Simulation summary

Task: estimate the ωB97X-D3(BJ) result for the gas-phase protolysis Co(EtCp)2 + HCl → Co(EtCp)Cl + EtCpH (EtCpH: 1-ethylcyclopentadiene).
Answer: distance between the Co and C atoms of the reacting bond in the first reactant 2.08 Å, Mayer bond order of the reacting Co-C bond in the first reactant 2.16, Co partial charge in the first reactant (Hirshfeld scheme) 0.11 e, R_H–Cl (reacting bond in reactant 2) 1.28 Å and Mayer's bond order for the reacting hydrogen-chlorine bond in the second-listed reactant 0.99